Calculated properties

Calculations on GeO2 in Pnma, orthorhombic with DFT (r2SCAN) yield a density of 5.71 g/cm³ and an energy above competing phases of 63 meV/atom. Measurements on GeO2 (rutile structure, P42/mnm) find a density of 6.279 g/cm³ (298 K). With r²SCAN+rVV10, we obtain for SnGeClF3 in P213, cubic a net moment of 0.00 μB/atom. With r²SCAN+rVV10, we obtain for Hg4GeTe5 in P21 a volume of 35.1 Å³/atom. With DFT (r2SCAN), we obtain for Ir2CoMo in Cmcm, orthorhombic a bulk modulus of 303 GPa.